Calculations on Fm-3m CaF2(110) on R-3 CaSnO3(01-12) with r2SCAN+rVV10 with HSE06 band edges yield a valence-band offset (CaF₂ minus CaSnO₃) of -2.52 eV and a conduction-band offset (CaF₂ minus CaSnO₃) of 2.17 eV.